First-principles data

r2SCAN on HSE06 geometries run on wurtzite gallium(III) nitride (space group P63mc, No. 186), Al–Mn complex (Al_Ga–Mn_Ga), charge +1, spin 3/2, about C1 symmetry, nucleus: Ga with 4 N at 1.93 to 2.00 Å, 3.21 Å from the atom with the most spin (remark: the isotropic part lacks core polarization; in a test radical the isotropic part was over 25% off the all-electron value) finished: isotropic ⁶⁹Ga hyperfine coupling a = 25.5 MHz, axial ⁶⁹Ga hyperfine coupling b (A∥ = a + 2b) = 1.75 MHz
PBEsol on HSE06 geometries run on beta-Ga2O3 (space group C2/m), Ge on Ga's site next to interstitial O, charge 0, spin 1/2, on the Ga site with 4 O at a mean 1.84 Å, about C1 symmetry, nucleus: Ga with 5 O at 1.86 to 1.99 Å, 1.99 Å from the atom with the most spin (remark: this charge is never the stable one; the isotropic part lacks core polarization) finished: isotropic ⁶⁹Ga hyperfine coupling a = -44.6 MHz, axial ⁶⁹Ga hyperfine coupling b (A∥ = a + 2b) = 2.07 MHz
PBEsol on HSE06 geometries run on zinc-blende gallium(III) arsenide, Zn–vacancy complex (Zn_Ga–V_As), charge +1, spin 1/2, about Cs symmetry, nucleus: Ga with 4 As at 2.45 to 2.47 Å, 4.03 Å from the atom with the most spin, mean of 2 alike (remark: this charge is never the stable one; the isotropic part lacks core polarization) finished: isotropic ⁶⁹Ga hyperfine coupling a = 47.0 MHz, axial ⁶⁹Ga hyperfine coupling b (A∥ = a + 2b) = 3.85 MHz
DD-PBE0 on HSE06 geometries run on 3C-gallium(III) phosphide, Cr dopant on a Ga site, charge -2, spin 5/2, about Td symmetry, nucleus: Ga with 4 P at 2.31 to 2.38 Å, 3.83 Å from the atom with the most spin, mean of 12 alike (remark: the isotropic part lacks core polarization) finished: isotropic ⁶⁹Ga hyperfine coupling a = 38.2 MHz, axial ⁶⁹Ga hyperfine coupling b (A∥ = a + 2b) = 0.60 MHz